Calculated properties

At the PBEsol+DMFT level, TiZrGe [I4/mmm] shows a largest lasting moment of a d shell in the paramagnet of 0.335 μB, a largest instantaneous moment of a d shell of 1.666 μB and a mass enhancement of the quasiparticles of 1.252.

According to PET-OMat-S (machine-learned potential), Co6Ta3AsP5 [P31c] (far pair) has an interaction energy of the pair (negative for attraction) of -0.035 eV.